rhombohedral Pb2TeBr2 (R-3m, No. 166), at the lattice parameters of Pb2SeBr2
functional: HISS
theoretical minimum direct band gap: 2.399 eV

tetragonal BeZnO2 (I-42d, No. 122), under biaxial strain of +1% in the (100) plane
functional: HSE06
theoretical minimum direct band gap: 4.559 eV